Computed values

W2Ru5Co in Amm2, Ta substituting for W (site 1 of 2), 1 in 8
functional: SCAN+rVV10
density of states within about 0.4 eV of the Fermi energy: 0.925 states/eV per atom